Crystal & Symmetry & Theory & Mean Bader basin volume (Ca) [Å³] & Mean Bader basin volume (Ga) [Å³] & Mean Bader basin volume (Al) [Å³] \\
\hline
Al3Ga8Ca3 & Immm & r²SCAN & 13.9 & 22.4 & 16.6 \\